| Crystal | Method | Remark | Ideal work of separation [J m⁻²] |
|---|---|---|---|
| Pd20Te7 (10-11) on top of Cu2MgSiS4 (110), lattice match 2 | r2SCAN+rVV10 | this method failed a lab check: work of separation | 0.752 |